Simulation summary

At the r2SCAN+rVV10 level, tetragonal (P42/nmc) Hf0.5Zr0.5O2 with Ca on 6.25% of the cation sites and Ta on 12.5% of the cation sites (stress-free, one quasi-random Hf13Zr13Ta4Ca2O64 cell) (remark: the tetragonal cell is distorted, and is tetragonal only on average) shows a crystallographic density of 8.141 g/cm3 and an effective IR-active phonon frequency of 227 cm⁻¹.
At the rev-vdW-DF2 level, solid Pd(C11H5F6N2)(acac) (C11H5F6N2 has SMILES FC(F)(F)c1cc(C(F)(F)F)c(-c2ccccn2)[n-]1) (molecular crystal, space group P-1, 2 formula units per primitive cell) shows a dens. of 1.945 g/cm3 and a wavenumber of the softest optical mode at Γ of 17 cm⁻¹.
According to r2SCAN+rVV10, t-phase HfO2 (P42/nmc) with 6.25% Tm (cation-site basis) and 1.56% compensating O vacancies (O-site basis) (stress-free, one quasi-random Hf30Tm2O63 cell) has a crystallographic density of 10.526 g/cm3 and an effective IR-active phonon frequency of 171 cm⁻¹.
At the DFT-PBEsol level, randomly placed Ir atoms on Ti sites in TiSi2 (Fddd) (2.9 per 100 lattice sites, or 9% of the Ti sites) shows a volumetric mass density of 4.71 g/cm3 and a volume change relative to the perfect crystal with the same number of lattice sites (uncertainty at least 0.5 percentage points) of -0.7 %.